First-principles data

formula	space group	system	theory	result
Na2MnSnTe4	Cm, No. 8	+3.6% shear strain between [010] and [100]	GGA-PBE	magnetic moment per atom 0.44 μB/atom
SbScO3	P4mm, No. 99	-	rev-vdW-DF2	cell volume per atom 14.0 A^3/atom